First-principles data

## MFM capacitor at V = 0 (film: Pca21 Hf0.5Zr0.5O2 (001), both electrodes: Cu (111)), single-domain ordered-alloy film of 8 cation layers, abrupt interfaces, fcc-Cu coherently strained to the film, cubic fluorite as the polarization reference
r2SCAN+rVV10 results
remark: the same calculation in HSE06 missed its lab check
hole barrier (interface that the polarization points toward): 1.88 eV

## amorphous ternary oxide containing indium and zinc in a mole ratio of 1 to 5, O atom (bonded to 1 In and 3 Zn; 2.62 Å from the defect) at interstitial H (charge -1; as H on metal; nearest metals In at 1.8 Å, Zn at 1.8 Å, Zn at 2.8 Å, Zn at 2.9 Å and Zn at 3.0 Å)
r2SCAN results
remark: such values missed their lab check; a learned potential made the glass; usually not the lowest form at this charge
quadrupole coupling C_Q of ¹⁷O: 1.47 MHz
field-gradient asymmetry η: 0.81

## otherwise H-covered InN(0001), reaction GaCl(g) + NH2* → NH(GaHCl)* (insertion in a surface bond) at a surface In atom, H on three top atoms in four, a neighbouring In bears H, 1.30 nm² cell
transition-state theory on r2SCAN+rVV10 results
remark: not checked against measurements; other bonds change too; the surface rearranged as it relaxed
log10 of the rate of crossing the barrier in s⁻¹ (from the gas at 1 Torr, per free site, 400 °C): -3.8
log10 of the rate of crossing the barrier in s⁻¹ (from the gas at 1 Torr, per free site, 550 °C): -2.7
log10 of the rate of crossing the barrier in s⁻¹ (from the gas at 1 Torr, per free site, 700 °C): -1.8

## amorphous carbon-doped silicon oxide (SiCOH) with a methyl/Si molar ratio of unity (represented by Si22C22O33H66), reaction Si-O + CH3OH → Si-OCH3 + H-O of one molecule with one Si-O bond, selected typical bond: 1.63 Å, target Si coordination: 3 O and 1 C, leaving O coordination: 2 Si, bond angle at that O: 130°, reported for the reaction's final state
r2SCAN+rVV10 results
remark: the glass is a bond-switching model
Bader charge of the attacked Si: 3.15 e
Bader charge of the leaving O: -1.47 e
Bader charge of the molecule's O: -1.38 e
Bader charge of the transferred H: 0.64 e

## amorphous ternary oxide containing gallium and zinc in a mole ratio of 1 to 5, H atom (of a hydroxyl; nearest O at 0.993 and 2.90 Å; its O has Zn at 2.03 Å (which has 4 O), Zn at 2.07 Å (5 O), Zn at 2.24 Å (4 O)) at interstitial H (charge -1; as a hydroxyl; nearest metals Zn at 2.2 Å, Zn at 2.3 Å, Zn at 2.3 Å, Zn at 2.4 Å and Zn at 2.5 Å)
HSE06 on r2SCAN geometries results
remark: such values missed their lab check, which had only other elements; a learned potential made the glass; it may ionize in a larger cell; metals trap two of the electrons, and in HSE06 such forms are almost never as stable as charge +1
quadrupole coupling C_Q of ²H: 0.223 MHz
field-gradient asymmetry η: 0.06

## the aqueous reaction SiH(CH3)3 + HF → SiF(CH3)3 + H2, undissociated molecules at 1 mol/L in pure water, no explicit solvent
DLPNO-CCSD(T)/CBS//B3LYP-D4 plus ωB97M-V/SMD solvation results
remark: checked against only a few measurements; the continuum hydrates HF too weakly
Gibbs energy of reaction at 25 °C: -119.8 kJ/mol

## diamond-cubic Ge, manganese on a lattice site, at the measured lattice, charge -1, spin 2, about Cs symmetry, nucleus: Ge with 3 Ge at 2.43 to 2.44 Å and 1 Mn at 2.46 Å, 2.46 Å from the atom with the most spin
HSE06 results
remark: the isotropic part lacks core polarization
isotropic ⁷³Ge hyperfine coupling a: 3.23 MHz
axial ⁷³Ge hyperfine coupling b (A∥ = a + 2b): 0.36 MHz

## third transition state in the aqueous cleavage of the Sn-O bond of Sn(OH)3-OZn(OH)(H2O)2 (a cluster model of an oxide of In, Ga, Zn or Sn, such as IGZO or ITO) by H3PO4, 3 further explicit waters, etchant at 1 mol/L, a path on which the metal first binds the new group; at this point: Sn-O breaks
B3LYP-D4/C-PCM results
magnitude of the imaginary frequency: 150 cm-1

## diamond (C), palladium on a lattice site, charge -2, spin 1, about C3v symmetry, nucleus: Pd with 12 C at 1.88 to 2.56 Å, part of the defect and with the most spin
r2SCAN on HSE06 geometries results
net spin on the atom (in its Voronoi cell): 0.594 electrons

## wurtzite GaN, complex formed by boron on the gallium site and a nitrogen self-interstitial, charge -1, Cs symmetry, local vibrational mode: the 8th highest of 10, in a phonon gap
r2SCAN results
remark: its lab check passed, but had no case like this
isotope shift of the harmonic wavenumber (¹⁰B in place of ¹¹B at the defect's B): 10.8 cm-1

## rock-salt MgO with 2 B for Mg and 1 Mg vacancy in 16 formula units, lowest arrangement found, stress-free, space group Fmm2
DD-PBE0 on r2SCAN+rVV10 geometries results
remark: not checked against measurements
theoretical band gap: 7.66 eV

## alpha-Al2O3, complex formed by germanium on the aluminum site and magnesium on the aluminum site, charge -1, spin 1/2, about C3 symmetry, nucleus: Al with 6 O at 1.84 to 1.99 Å, 3.5 Å from the atom with the most spin, mean of 3 alike
HSE06 results
remark: this charge is never the stable one; the isotropic part lacks core polarization
principal ²⁷Al hyperfine value (smallest in size): 5.65 MHz
principal ²⁷Al hyperfine value (middle in size): 6.08 MHz
principal ²⁷Al hyperfine value (largest in size): 7.62 MHz

## reaction Ti(N(CH3)2)4(g) + 1/3 Si3H8(g) → TiSi(s) + 4 CH3NCH2(g) + 10/3 H2(g)
CCSD(T) with measured sublimation enthalpies and rev-vdW-DF2's formation energy of the solid results
reaction enthalpy at 298 K: 4.04 eV

## elementary step *SiF2N(CH3)2 → *SiFN(CH3)2 + *F on the Si/Ti-terminated (131) facet of TiSi2 (C54 structure, a < b < c)
optB88-vdW//rev-vdW-DF2 results
remark: the same calculation in rev-vdW-DF2 missed its lab check
activation barrier from the adsorbed reactant: 0.06 eV

## CoSi2 (Fm-3m), interstitial Be
optB86b-vdW on r2SCAN geometries results
remark: not checked against measurements
solution energy (against bulk Be): 0.72 eV

## the third transition state in the aqueous cleavage of the Ge-Ge bond of GeH(OH)2-GeH3 (a cluster model of germanium) by HF with H3O⁺, 3 further explicit waters, etchant at 1 mol/L, its parts already together, associative path; at this point: 2 H transfers
B3LYP-D4/C-PCM results
Ge-Ge distance (bond to the leaving group): 4.707 Å
magnitude of the imaginary frequency: 621 cm-1